Calculated properties

rutile-phase TiO2, monodomain P1 phase at 0 K, epitaxially strained in the (101) plane to match SnO2, ideal rutile parent axes, fixed-strain conditions
functional: r2SCAN+rVV10 with PBEsol's Born charges and ε∞
remark: this method missed its lab check; functionals disagree on how polar it is; the cell is polar, so this may be a frozen ferroelectric's response; undoped rutile TiO2 comes out much too soft
large-signal out-of-plane permittivity over ±1 MV/cm: 126
out-of-plane induced polarization at 1 MV/cm (stiffer sense): 10.93 μC cm⁻²
energy-storage density W at 1 MV/cm normal to the film in the stiffer sense: 5.52 J/cm³

perovskite-phase SrZrO3 with 1 indium substituted for zirconium and 1 hydrogen interstitial for every 8 formula units, stress-free P1 cell, most stable ordering found, pseudocubic frame with a ≤ b ≤ c, single-domain state at 0 K, strain held fixed
functional: GGA-PBEsol
remark: not checked against measurements; the cell is polar, so this may be a frozen ferroelectric's response
c-axis large-signal dielectric constant κ for a ±1 MV/cm field swing: 39.9
induced polarization at 1 MV/cm in the stiffer direction along the c axis: 3.44 μC cm⁻²
stored energy density at 1 MV/cm along c (stiffer field polarity): 1.72 J/cm³
field-induced polarisation along c at 1 MV/cm, softer sense: 3.45 μC cm⁻²
ESD at 1 MV/cm (along c, softer polarity): 1.72 J/cm³

rock-salt CaO with 4 Zn for Ca in 16 formula units, one quasi-random cell, stress-free, space group P1, pseudocubic axes a ≤ b ≤ c, single domain at 0 K and fixed strain
functional: GGA-PBEsol
remark: not checked against measurements; functionals give different space groups
b-axis relative permittivity between −1 and +1 MV/cm: 34.4
induced polarization ΔP_b at 1 MV/cm (E ∥ b, polarity with the weaker response): 2.27 μC cm⁻²
energy storage density at 1 MV/cm along b, in the stiffer direction: 1.08 J/cm³
ΔP_b from 0 to 1 MV/cm (E ∥ b, softer sense): 3.64 μC cm⁻²
W_st (1 MV/cm, E ∥ b, softer sense): 2.05 J/cm³

8-formula-unit perovskite SrZrO3 cell containing 1 Y and 1 Nb in place of Zr atoms, lowest-energy arrangement found, stress-free relaxation, SG P-1, pseudocubic axes chosen so a ≤ b ≤ c, single domain at 0 K with strain fixed
functional: GGA-PBEsol
remark: not checked against measurements
a-axis large-signal dielectric constant κ for a ±1 MV/cm field swing: 63.4
P_a(1 MV/cm) − P_a(0): 5.53 μC cm⁻²
dielectric energy density under a field of 1 MV/cm applied along a: 2.58 J/cm³

perovskite CaTiO3 with 2 Gd substituting for Ca and 1 Ca vacancy per 8 formula units, lowest-energy configuration found, zero stress, space group Pm, pseudocubic axes a ≤ b ≤ c, single-domain response at 0 K and constant strain
functional: r2SCAN+rVV10 with PBEsol's Born charges and ε∞
remark: this method missed its lab check; the perovskite cell's tilts and polarity may come from its cation order; the cell is polar, so this may be a frozen ferroelectric's response; r2SCAN+rVV10 overestimates undoped CaTiO3's permittivity
a-axis large-signal dielectric constant κ for a ±1 MV/cm field swing: 97.4
P_a(1 MV/cm) − P_a(0): 8.54 μC cm⁻²
dielectric energy density under a field of 1 MV/cm applied along a: 4.13 J/cm³

perovskite BaZrO3 with 2 Na for Ba and 1 O vacancy in 8 formula units, lowest arrangement found, stress-free, space group Pmm2, pseudocubic axes a ≤ b ≤ c, single domain at 0 K and fixed strain
functional: GGA-PBEsol
remark: not checked against measurements; the cell is polar, so this may be a frozen ferroelectric's response
b-axis relative permittivity between −1 and +1 MV/cm: 63.5
change in polarization along b on applying 1 MV/cm: 5.53 μC cm⁻²
energy storage density at 1 MV/cm along b: 3.04 J/cm³

PbTiO3 perovskite, (110) film at -2% biaxial strain, space group Pm, pseudocubic axes a ≤ b, single domain at 0 K and fixed strain
functional: GGA-PBEsol
remark: the same calculation in r2SCAN+rVV10 missed its lab check; the cell is polar, so this may be a frozen ferroelectric's response
large-signal out-of-plane permittivity over ±1 MV/cm: 72.4
out-of-plane induced polarization at 1 MV/cm (stiffer sense): 5.27 μC cm⁻²
energy-storage density W at 1 MV/cm normal to the film in the stiffer sense: 2.52 J/cm³

perovskite (BaTiO3)_8 containing 1 Ba-site Bi and 1 Ti-site Sc, single quasirandom supercell, lattice fixed at its zero-stress parameters, R3m phase, a ≤ b ≤ c in pseudocubic notation, single-domain state at 0 K
functional: GGA-PBEsol
remark: the same calculation in r2SCAN+rVV10 missed its lab check; the cell is polar, so this may be a frozen ferroelectric's response
c-axis large-signal dielectric constant κ for a ±1 MV/cm field swing: 52.4
induced polarization at 1 MV/cm in the stiffer direction along the c axis: 4.15 μC cm⁻²
stored energy density at 1 MV/cm along c (stiffer field polarity): 2.03 J/cm³
field-induced polarisation along c at 1 MV/cm, softer sense: 4.96 μC cm⁻²
ESD at 1 MV/cm (along c, softer polarity): 2.59 J/cm³

anatase TiO2 with 1 Be for Ti and 1 W for Ti in 16 formula units, lowest arrangement found, stress-free, space group P1, the ideal anatase cell's axes a ≤ b, single domain at 0 K and fixed strain
functional: LDA
remark: the same calculation in r2SCAN+rVV10 missed its lab check; the cell is polar, so this may be a frozen ferroelectric's response
b-axis relative permittivity between −1 and +1 MV/cm: 50.0
induced polarization ΔP_b at 1 MV/cm (E ∥ b, polarity with the weaker response): 4.33 μC cm⁻²
energy storage density at 1 MV/cm along b, in the stiffer direction: 2.15 J/cm³
ΔP_b from 0 to 1 MV/cm (E ∥ b, softer sense): 4.34 μC cm⁻²
W_st (1 MV/cm, E ∥ b, softer sense): 2.15 J/cm³

rocksalt MgO with 1 Mg replaced by Cd in a supercell of 16 formula units, stress-free, space group Im-3m, pseudocubic axes a ≤ b ≤ c, single domain at 0 K and fixed strain
functional: r2SCAN+rVV10 with PBEsol's Born charges and ε∞
remark: not checked against measurements; r2SCAN+rVV10 misses the rise in permittivity seen in real (Be,Mg)O films
c-axis large-signal dielectric constant κ for a ±1 MV/cm field swing: 10.5
ΔP_c at 1 MV/cm: 0.84 μC cm⁻²
stored energy density ∫E dP from 0 to 1 MV/cm along c: 0.42 J/cm³

perovskite (BaZrO3)_8 containing 1 Zr-site Al and 1 O-site F, stress-free P4 cell, most stable ordering found, pseudocubic frame with a ≤ b ≤ c, single-domain state at 0 K, strain held fixed
functional: r2SCAN+rVV10 with PBEsol's Born charges and ε∞
remark: not checked against measurements; its symmetry isn't settled
c-axis large-signal dielectric constant κ for a ±1 MV/cm field swing: 44.2
induced polarization at 1 MV/cm in the stiffer direction along the c axis: 3.79 μC cm⁻²
stored energy density at 1 MV/cm along c (stiffer field polarity): 1.87 J/cm³
field-induced polarisation along c at 1 MV/cm, softer sense: 3.87 μC cm⁻²
ESD at 1 MV/cm (along c, softer polarity): 1.93 J/cm³

rock-salt MgO with 1 Sc for Mg and 1 N for O in 16 formula units, lowest arrangement found, stress-free, space group I4mm, pseudocubic axes a ≤ b ≤ c, single domain at 0 K and fixed strain
functional: r2SCAN+rVV10 with PBEsol's Born charges and ε∞
remark: not checked against measurements; r2SCAN+rVV10 misses the rise in permittivity seen in real (Be,Mg)O films
c-axis large-signal dielectric constant κ for a ±1 MV/cm field swing: 11.0
ΔP_c at 1 MV/cm: 0.88 μC cm⁻²
stored energy density ∫E dP from 0 to 1 MV/cm along c: 0.44 J/cm³

perovskite (SrHfO3)_8 containing 1 Hf-site Zn and 2 Sr-site La, stress-free P1 cell, most stable ordering found, pseudocubic frame with a ≤ b ≤ c, single-domain state at 0 K, strain held fixed
functional: LDA
remark: not checked against measurements
a-axis large-signal dielectric constant κ for a ±1 MV/cm field swing: 28.3
P(1 MV/cm) − P(0) along a in the stiffer sense: 2.41 μC cm⁻²
energy storage density (ESD) at 1 MV/cm in the stiffer of the ±a directions: 1.20 J/cm³
dielectric polarisation induced along a by a 1 MV cm⁻¹ field in the higher-permittivity sense: 2.42 μC cm⁻²
energy storage density at 1 MV/cm along the a axis, in the softer sense: 1.21 J/cm³

Dy-doped anatase TiO2 with 1 Dy on the Ti sublattice and 1 H at interstitial sites per 16 f.u., minimum-energy configuration found, unstressed, SG Pm, ideal anatase axes a ≤ b, single-domain, T = 0 K, clamped strain
functional: GGA-PBEsol
remark: the same calculation in r2SCAN+rVV10 missed its lab check; functionals disagree on whether it's polar
a-axis large-signal dielectric constant κ for a ±1 MV/cm field swing: 59.5
P_a(1 MV/cm) − P_a(0): 5.18 μC cm⁻²
dielectric energy density under a field of 1 MV/cm applied along a: 2.55 J/cm³

BaTiO3–BaZrO3 perovskite superlattice with (001) orientation, 3 and 1 cation planes in turn, stress-free, space group Pmc21, pseudocubic axes a ≤ b, single domain at 0 K and fixed strain
functional: r2SCAN+rVV10 with PBEsol's Born charges and ε∞
remark: this method missed its lab check; the cell is polar, so this may be a frozen ferroelectric's response
cross-plane relative permittivity ε_r between applied fields of ±1 MV/cm: 81.0
ΔP_⊥ at an out-of-plane field of 1 MV/cm: 7.08 μC cm⁻²
stored energy density at an out-of-plane field of 1 MV/cm: 3.44 J/cm³